DFT results

intermetallic RhCo6Al (space group P-6m2, hexagonal) by PET-OMat-S (machine-learned potential) → C44 66.61 GPa, ν (Hill average) 0.217, v_L (polycrystal) 4.822 km s⁻¹, shear sound speed (polycrystalline) 2.898 km s⁻¹, Debye temperature (elastic) 423.2 K
Rb2Sc2Bi2Te (rubidium scandium bismuth telluride) (space group I4/mmm, tetragonal) by PET-OMat-S (machine-learned potential) → C44 4.54 GPa, ν (Hill average) 0.278, v_L (polycrystal) 2.713 km s⁻¹, shear sound speed (polycrystalline) 1.504 km s⁻¹, Debye temperature (elastic) 146.5 K
Gd6CoTe2 (gadolinium cobalt telluride) (space group P-62m, hexagonal) by MACE-MPA-0 (machine-learned potential) → C44 34.20 GPa, ν (Hill average) 0.294, v_L (polycrystal) 3.361 km s⁻¹, shear sound speed (polycrystalline) 1.815 km s⁻¹, Debye temperature (elastic) 200.9 K
Mg2STe (space group I-42d, tetragonal) by PET-MAD-S 1.6+D3(BJ) (machine-learned potential) → C44 24.05 GPa, ν (Hill average) 0.345, v_L (polycrystal) 4.662 km s⁻¹, shear sound speed (polycrystalline) 2.269 km s⁻¹, Debye temperature (elastic) 252.5 K
MgHg4STe4 (space group I-4m2, tetragonal) by PBEsol → C44 17.37 GPa, ν (Hill average) 0.364, v_L (polycrystal) 2.935 km s⁻¹, shear sound speed (polycrystalline) 1.359 km s⁻¹, Debye temperature (elastic) 142.9 K
Cd3Zn3S2Te4 (space group P3m1, trigonal) by PET-OMat-S (machine-learned potential) → C44 15.82 GPa, ν (Hill average) 0.324, v_L (polycrystal) 3.536 km s⁻¹, shear sound speed (polycrystalline) 1.803 km s⁻¹, Debye temperature (elastic) 194.6 K
Pt6HfGe4 (space group P-6m2) by PET-OMat-S (machine-learned potential) → C44 32.66 GPa, ν (Hill average) 0.398, v_L (polycrystal) 3.679 km s⁻¹, shear sound speed (polycrystalline) 1.518 km s⁻¹, Debye temperature (elastic) 199.7 K
intermetallic Ta4CrMn3 (space group P4/mmm, tetragonal) by PET-OMat-S (machine-learned potential) → C44 78.62 GPa, ν (Hill average) 0.308, v_L (polycrystal) 5.153 km s⁻¹, shear sound speed (polycrystalline) 2.713 km s⁻¹, Debye temperature (elastic) 370.5 K